DFT results

With DFT-PBEsol, we obtain for Pd5Ge [Cmme] a lowest optical phonon frequency at Γ (imaginary shown as negative) of -68.97 1/cm.

With PET-MAD-S 1.6 (machine-learned potential), we obtain for La4RhCu3 [Pmm2] a lowest optical phonon frequency at Γ (imaginary shown as negative) of 10.49 1/cm.

With DFT-PBEsol, we obtain for LaLuAl2O6 [Imm2] a lowest optical phonon frequency at Γ (imaginary shown as negative) of -62.09 1/cm, an average electronic part of the relative permittivity of 4.465 and a directionally averaged long-wavelength refractive index of 2.113.

Calculations on TiFe2Al [P4/mmm] with DFT-r2SCAN yield a lowest optical phonon frequency at Γ (imaginary shown as negative) of 202.1 1/cm.

With DFT-r2SCAN, we obtain for Co2PtCu [P4mm] a lowest optical phonon frequency at Γ (imaginary shown as negative) of 114.0 1/cm.

With MACE-MPA-0 (machine-learned potential), we obtain for Zn3MgO [Pm-3m] a lowest optical phonon frequency at Γ (imaginary shown as negative) of -136.7 1/cm.

With DFT-PBEsol, we obtain for Ni2PdCuSn4 [P-3m1] a lowest optical phonon frequency at Γ (imaginary shown as negative) of 78.58 1/cm.

Calculations on Cs3SnSb3 [Cm] with MACE-MPA-0 (machine-learned potential) yield a lowest optical phonon frequency at Γ (imaginary shown as negative) of 31.79 1/cm.

Calculations on MgCd4Zn2Te7 [Imm2] with PET-MAD-S 1.6 (machine-learned potential) yield a lowest optical phonon frequency at Γ (imaginary shown as negative) of 24.20 1/cm.

Calculations on Zr2Ti2BiSb [I4mm] with DFT-HSE06 yield a lowest optical phonon frequency at Γ (imaginary shown as negative) of 76.50 1/cm.

With SevenNet-0 (machine-learned potential), we obtain for In6Rh2Pt [P-3m1] a lowest optical phonon frequency at Γ (imaginary shown as negative) of 25.97 1/cm.

Calculations on TaNiGa [F-43m] with SevenNet-l3i5 (machine-learned potential) yield a lowest optical phonon frequency at Γ (imaginary shown as negative) of 156.1 1/cm.

With DFT-PBEsol, we obtain for ordered ZnS0.4Se0.4Te0.2 [C2/m] a lowest optical phonon frequency at Γ (imaginary shown as negative) of -48.10 1/cm.

With DFT (LDA), we obtain for Sc3GeN [Pm-3m] a lowest optical phonon frequency at Γ (imaginary shown as negative) of 141.7 1/cm.

With MACE-MPA-0 (machine-learned potential), we obtain for Ag4In3 [I4mm] (remark: doubtful: it relaxed to a cell whose proportions differ from the given one's by over 8%) a lowest optical phonon frequency at Γ (imaginary shown as negative) of 21.47 1/cm.

With MACE-MPA-0 (machine-learned potential), we obtain for Zr2Ni3Cu3 [R32] a lowest optical phonon frequency at Γ (imaginary shown as negative) of 72.82 1/cm.

With optB88-vdW, we obtain for ordered In0.5Ga0.5As [P3m1] a lowest optical phonon frequency at Γ (imaginary shown as negative) of 42.91 1/cm.

With SevenNet-0 (machine-learned potential), we obtain for Cd3Be3S2Se4 [P3m1] a lowest optical phonon frequency at Γ (imaginary shown as negative) of 25.50 1/cm.

Calculations on Co5NiCu [I4mm] with PET-OMat-S (machine-learned potential) yield a lowest optical phonon frequency at Γ (imaginary shown as negative) of 91.53 1/cm.

With EAM (force field), we obtain for Co5Ni3Pd2 [Amm2] a lowest optical phonon frequency at Γ (imaginary shown as negative) of 57.62 1/cm.

With DFT-HSE06, we obtain for ScPS2Se2 [P1] a lowest optical phonon frequency at Γ (imaginary shown as negative) of 59.66 1/cm.

With DFT-HSE06, we obtain for RhNiCu3Al5 [P4mm] a lowest optical phonon frequency at Γ (imaginary shown as negative) of 79.08 1/cm.

With DFT (LDA), we obtain for cinnabar-type HgSe (at 0.5 GPa) a lowest optical phonon frequency at Γ (imaginary shown as negative) of 29.97 1/cm.

With DFT (LDA), we obtain for CaPb2Te3 [Immm] a lowest optical phonon frequency at Γ (imaginary shown as negative) of 40.40 1/cm.

With PET-OMAD-S (machine-learned potential), we obtain for YZn2Tl [Cmcm] a lowest optical phonon frequency at Γ (imaginary shown as negative) of 62.35 1/cm.

Calculations on ordered HfV3Si0.5Ge1.5 [C2] with PET-OMat-S (machine-learned potential) yield a lowest optical phonon frequency at Γ (imaginary shown as negative) of 91.55 1/cm.

With MACE-MPA-0 (machine-learned potential), we obtain for Sr2AuIn [Amm2] a lowest optical phonon frequency at Γ (imaginary shown as negative) of 58.82 1/cm.

Calculations on LiOsSb2O6 [R3] with SevenNet-0 (machine-learned potential) yield a lowest optical phonon frequency at Γ (imaginary shown as negative) of 74.11 1/cm.

Calculations on Zr5Bi4 [P6_3/mcm] with PET-MAD-S 1.6 (machine-learned potential) yield a lowest optical phonon frequency at Γ (imaginary shown as negative) of 44.73 1/cm.

Calculations on CuAlSnSe4 [Imma] with MACE-MPA-0 (machine-learned potential) yield a lowest optical phonon frequency at Γ (imaginary shown as negative) of 52.41 1/cm.

Calculations on Al4PBiSb2 [I-42m] with MACE-MPA-0 (machine-learned potential) yield a lowest optical phonon frequency at Γ (imaginary shown as negative) of 51.21 1/cm.

With PET-OMat-S (machine-learned potential), we obtain for PdHg6 [R-3m] a lowest optical phonon frequency at Γ (imaginary shown as negative) of 10.15 1/cm.